{"formula": "orthorhombic O₅TiTl₂", "sg": "Pnma", "case": "against: water", "xc": "G0W0 from r2SCAN", "calculated band gap by G0W0 [eV]": 1.66}
{"formula": "tetragonal BaCu₂S₂", "sg": "I4₁/amd", "experimental value": "BaCu2S2 (α, Pnma): band gap = 2.3 eV", "xc": "G0W0 for the filled bands (from r2SCAN, with r2SCAN's spin-orbit coupling)", "calculated band gap by G0W0 [eV]": 2.56, "width of the top group of valence bands by G0W0 [eV]": 4.97, "calculated excess of G0W0's gap over the width of the top valence bands [eV]": -2.41}